Simulation summary

Q: What does MS2 give for rock-salt TiN?
A: The B0 is 301 GPa.
In the lab, it shows a bulk modulus of 325 GPa (cubic).